Simulation summary

compound & system & theory & length of the new Hf-F bond in the product [Å] \\
\hline
monoclinic HfO$_2$($\bar{1}$11) hydroxylated with 2.3 terminal OH, 2.3 bridging OH and 2.3 H$_2$O per nm² & etch step *Hf + *OH + HF(g) + H2O(g) → *Hf-F + H2O(g) + H2O(g) (HF turning OH into H2O, with H2O as the proton's relay), 1.31 nm² cell & r²SCAN+rVV10 & 2.01 \\